DFT results

According to r2SCAN+rVV10, a slab model of the orthorhombic Pbcn Hf0.5Zr0.5O2 (011) surface (free-standing, 8 cation layers) (indexed using lattice parameters 4.9, 5.7 and 5.2 Å, alternating planes of hafnium and zirconium, uptake of 2 H2O per 38 Å² cell on each face) (remark: not checked against measurements; it may have no barrier to the lower form; sensitive to the arrangement of H; only metastable) has a magnitude of the difference between its faces' vacuum levels of 0.12 eV and a change in ionisation energy from the bare film (from the bulk band edge, mean of both faces) of -0.58 eV.